First-principles data

According to ωB97M-V/SMD//B3LYP-D4, breaking of the silicon-oxygen (Si-O) bond of Si(CH$_2$CH$_2$CF$_3$)(OH)$_2$-OSiH$_3$, a cluster model of a low-k film or a silane monolayer, by HF plus H$_3$O⁺ in water (3 additional explicit water molecules, 1 M preassociated etchant, associative pathway) (remark: this method missed its lab check) has an electronic energy of the third intermediate (an adduct) with respect to the isolated reactants of -41.0 kJ/mol, a ΔE$_{elec}$ of TS4 (Si–O cleavage) vs. separated reactants of -40.5 kJ/mol and an electronic energy of the product complex relative to the isolated reactants of -58.0 kJ/mol. According to ωB97M-V/SMD//B3LYP-D4, the cleavage of the Si–N bond by H$_3$PO$_4$ in water for the SiF$_3$-N(CH$_3$)$_2$ cluster model of SiCN (3 additional explicit water molecules, 1 M etchant, associative mechanism) (remark: this method missed its lab check) has an electronic energy of the third intermediate (an adduct) with respect to the isolated reactants of -138.1 kJ/mol and an electronic energy of the product complex relative to the isolated reactants of -180.4 kJ/mol. According to ωB97M-V/SMD//B3LYP-D4, the aqueous cleavage of the Si-O bond of Si(NH2)2(OH)-OSiH3 (a cluster model of silicon oxynitride) by HO2⁻ (keeping its O-O bond) (3 further explicit waters, etchant at 1 mol/L, associative path) (remark: this method missed its lab check) has an electronic energy of the third intermediate (an adduct) with respect to the isolated reactants of -69.9 kJ/mol, a ΔE$_{elec}$ of TS4 (Si–O cleavage) vs. separated reactants of -31.1 kJ/mol and an electronic energy of the product complex relative to the isolated reactants of -53.9 kJ/mol. At the ωB97M-V/SMD//B3LYP-D4 level, H$_3$PO$_4$-facilitated water attack on cluster-modeled SiCN (SiF$_3$-N(CH$_3$)SiH$_3$) with Si-N bond rupture in an aqueous medium (3 additional explicit water molecules, 1 M etchant, associative mechanism) (remark: this method missed its lab check) shows an electronic energy of the third intermediate (an adduct) with respect to the isolated reactants of -122.4 kJ/mol, an electronic energy of the fourth transition state relative to the separated reactants (Si-O breaks and H transfer) of -69.6 kJ/mol, a ΔE$_{elec}$ of adduct IM4 relative to the isolated reactants of -92.6 kJ/mol and an electronic energy of the product complex relative to the isolated reactants of -106.8 kJ/mol.